First-principles data

According to r2SCAN, AlIn₂N₃ (100) [No. 36] (terminated by In over N, from the bulk band edges) has an electron affinity of 4.10 eV.

At the PBE0 level, Si_Hf–Nᵢ in monoclinic hafnium oxide [No. 14] (remark: the host may rearrange around Si_Hf–N_i(-3); N_i(-3) can rearrange into a lower defect; the host may rearrange around N_i(-3); N_i can rearrange into a lower defect) shows a binding energy (positive if they attract) (Si_Hf(0) + N_i(-3) → Si_Hf–N_i(-3)) of 1.67 eV.

According to DD-RSH-CAM, the point defect Li_Mg in HfMgN₂ [No. 141] has a transition level above valence band (0/-1) of 0.00 eV and a transition level below conduction band (0/-1) of 2.01 eV.

According to r2SCAN, C₃Si₂Ti₅ MAX phase (101̄1) (terminated by Ti over C, Si, Ti and Ti and, on the other side, terminated by Si over Ti, Ti, C, C and Ti) has a mean surface energy of 2.33 J/m² and a mean tensile surface stress averaged over directions of 2.0 N/m.